Task: estimate the DFT (PBE) result for the (100) surface of CoNi2Si6 (I4/mmm) (7.6 Å film).
Answer: density of states within about 0.2 eV of the Fermi level 0.261 states/eV per atom

Task: estimate the DFT (PBE) result for the (11-20) face of 2H-AlCuO2 (P63/mmc) (5.8 Å film).
Answer: electron affinity 3.31 eV